Computed values

AgScSnSe3 in Cmcm
functional: hybrid DFT (HSE06)
calculated energy gap: 1.34 eV

KNaAg2I4 in I222
functional: r2SCAN+rVV10
calculated energy gap: 1.95 eV

ZrMo2O8 in Pmn21
functional: hybrid DFT (HSE06)
calculated energy gap: 4.63 eV

NiCo₂Te₆ in P3̄1m
functional: hybrid DFT (HSE06)
calculated energy gap: 0.00 eV

FePtTe4 in P2/m
functional: hybrid DFT (HSE06)
calculated energy gap: 0.00 eV

Rb₂Ag₂HfSe₄ in C222
functional: hybrid DFT (HSE06)
calculated energy gap: 2.56 eV

Sc₃Co₈Ge in R3m
functional: DFT (r2SCAN)
calculated energy gap: 0.00 eV

Ag₅(BF₄)F₄ in I4̄
functional: hybrid DFT (HSE06)
calculated energy gap: 2.52 eV

K₂UTiTe₄ in P2/m
functional: hybrid DFT (HSE06)
calculated energy gap: 0.71 eV

Sr₂(O₂)Br₃ in C2/m
functional: hybrid DFT (HSE06)
calculated energy gap: 3.36 eV

BaCdS₂ in Pnma
functional: hybrid DFT (HSE06)
calculated energy gap: 2.64 eV

Rb₄NbO₄ in I4̄
functional: hybrid DFT (HSE06)
calculated energy gap: 0.00 eV